* AlRhPdZn in F$\bar{4}$3m: SCAN+rVV10 density of states within about 0.2 eV of the Fermi level 0.394 states/eV per atom, mean Fermi velocity 5.632 10⁵ m/s